- KBaTi2O6 (Pmm2, No. 25): OFR2 electronic density of states near the Fermi level (within about 0.2 eV) 0.506 states/eV per atom
- Ta2SiC (R-3m, No. 166), in the Ta2GaC lattice: GGA-PBEsol electronic density of states near the Fermi level (within about 0.2 eV) 0.654 states/eV per atom, average band velocity magnitude at E_F 5.101 10⁵ m/s, unscreened plasma energy averaged over polarisation directions 6.326 eV, bare in-plane plasma frequency ω_p,ab 6.377 eV, c-axis Drude plasma frequency 6.223 eV, directionally averaged resistivity–mean free path product 7.557 10⁻¹⁶ Ω m²
- Ni2AgGa2 (P-3m1, No. 164): r²SCAN electronic density of states near the Fermi level (within about 0.2 eV) 0.444 states/eV per atom
- LiTiZnGa (Pmmm, No. 47), in the MgTiZnGa lattice: HSE electronic density of states near the Fermi level (within about 0.2 eV) 0.366 states/eV per atom, average band velocity magnitude at E_F 5.480 10⁵ m/s